Computed values

[r2SCAN+rVV10 on rev-vdW-DF2 geometries] clean Nb(110), ordered monolayer of the carboxylic acid C13H26O2 (R-COOH → RCOO* + ½ H2, R = dodecyl) (remark: this kind of calculation missed its lab check; at one density or more, a carboxylate has bent over, and binds through its carbon too): grafting density giving the lowest per-molecule energy (of 3.72, 4.34 and 5.21) = 3.72 molecules/nm²
[rev-vdW-DF2] clean Pt(111), ordered monolayer of the phosphonic acid C8H19O3P (R-PO(OH)2 → RPO3* + H2, R = octyl) (remark: this kind of calculation missed its lab check): grafting density giving the lowest per-molecule energy (of 3.75, 4.28 and 5) = 4.28 molecules/nm²
[rev-vdW-DF2] OH-terminated 4H-SiC(0001), one OH per outermost Si atom, ordered monolayer of the silanetriol C11H26O3Si (O-H* + R-Si(OH)3 → O-Si(OH)2R* + H2O, R = undecyl) (remark: this kind of calculation missed its lab check; on the hexagonally stacked one of this polytype's two terraces; the silanes aren't cross-linked): grafting density giving the lowest per-molecule energy (of 3.49, 4.07 and 4.88) = 3.49 molecules/nm²
[optB88-vdW on rev-vdW-DF2 geometries] bare TiN(100), ordered monolayer of the carboxylic acid C8H8O2 (R-COOH → RCOO* + ½ H2, R = benzyl) (remark: this kind of calculation missed its lab check): grafting density giving the lowest per-molecule energy (of 3.2, 3.74 and 4.48) = 3.20 molecules/nm²
[r2SCAN+rVV10 on rev-vdW-DF2 geometries] pristine (110) face of NiAl, ordered monolayer of the phosphonic acid C2H7O3P (R-PO(OH)2 → RPO3H* + ½ H2, R = ethyl) (remark: this kind of calculation missed its lab check): optimal packing density in terms of energy per molecule, comparing 3.46 and 4.33 = 4.33 molecules/nm²
[optB88-vdW on rev-vdW-DF2 geometries] bare Al(111), ordered monolayer of the phosphonic acid C12H27O3P (R-PO(OH)2 → RPO3H* + ½ H2, R = dodecyl) (remark: this kind of calculation missed its lab check): grafting density giving the lowest per-molecule energy (of 3.63, 4.15 and 4.84) = 3.63 molecules/nm²
[r2SCAN+rVV10 on rev-vdW-DF2 geometries] bare GaN(10-10), ordered monolayer of the phosphonic acid C7H9O3P (R-PO(OH)2 → RPO3H* + H*, R = benzyl, H* on a surface anion) (remark: this kind of calculation missed its lab check; at one density or more, protons moved, so the layer isn't quite the equation's product): grafting density giving the lowest per-molecule energy (of 2.43, 3.04 and 4.06) = 2.43 molecules/nm²
[rev-vdW-DF2] pristine (10-10) face of AlN, ordered monolayer of the sulfonic acid C18H38O3S (R-SO3H → RSO3* + H*, R = octadecyl, H* on a surface anion) (remark: this kind of calculation missed its lab check): grafting density giving the lowest per-molecule energy (of 2.59, 3.24 and 4.32) = 3.24 molecules/nm²